At the rev-vdW-DF2 level, a sheet of PbGa2GeTe2 (C2/m) (1 layer) shows a mean density of states in a window of roughly ±0.2 eV centred on EF of 0.050 states/eV per atom.